tetragonal Nb1 Ni2 Rh1 in P4/mmm, no. 123
functional: DFT-r2SCAN
average DOS within approximately ±0.4 eV of the Fermi level: 0.605 states/eV per atom

monoclinic La1 Nb2 Ni9 in C2/m, no. 12, neutral missing nickel atom (10-fold site), 36-site supercell
functional: BEEF-vdW
average DOS within approximately ±0.4 eV of the Fermi level: 1.138 states/eV per atom

FePd2Al4 in R-3m
functional: DFT-r2SCAN
average DOS within approximately ±0.4 eV of the Fermi level: 0.419 states/eV per atom

triclinic Al8 Ga2 V1 in P-1, no. 2
functional: DFT-r2SCAN
average DOS within approximately ±0.4 eV of the Fermi level: 0.397 states/eV per atom

hexagonal Co12 Mo2 Ta1 Ti1 in P-6m2, no. 187, neutral tantalum-on-molybdenum antisite defect, 48-site supercell
functional: HISS
average DOS within approximately ±0.4 eV of the Fermi level: 0.296 states/eV per atom

orthorhombic N2 Ta1 Zr3 in Cmcm, no. 63
functional: DFT-HSE06
average DOS within approximately ±0.4 eV of the Fermi level: 0.340 states/eV per atom

trigonal Ag1 Cu1 Ir1 Mg3 Y3 in P3, no. 143, neutral carbon interstitial, 27-site supercell
functional: DFT-HSE06
average DOS within approximately ±0.4 eV of the Fermi level: 0.561 states/eV per atom

orthorhombic Ag2 Ba5 Sn1 in Fmmm, no. 69, lead-for-silver substitution, site fraction 1/8
functional: DFT (LDA)
average DOS within approximately ±0.4 eV of the Fermi level: 0.867 states/eV per atom

tetragonal Cu3 Sb1 Se4 in I-42m, no. 121, mercury-for-copper substitution (site 2 of 2), site fraction 1/12
functional: DFT-PBEsol
average DOS within approximately ±0.4 eV of the Fermi level: 0.388 states/eV per atom

FeSi-type PdAl, molybdenum-for-aluminum substitution, site fraction 1/16
functional: DFT-PBEsol
average DOS within approximately ±0.4 eV of the Fermi level: 0.313 states/eV per atom

tetragonal Ga6 La1 Sc1 in P4/mmm, no. 123, germanium-for-gallium substitution (next to 8 Ga, 2 La and 2 Sc), site fraction 1/24
functional: DFT (LDA)
average DOS within approximately ±0.4 eV of the Fermi level: 0.432 states/eV per atom

tetragonal Au1 Ba2 F2 Te2 in P-4m2, no. 115, neutral missing fluorine atom (site 1 of 2), 28-site supercell
functional: DFT-r2SCAN
average DOS within approximately ±0.4 eV of the Fermi level: 0.418 states/eV per atom